Computed values

[MS0] Li2TiF6 [P-31m] (remark: doubtful): hole mass (harmonic mean over directions) = 2.173 m_e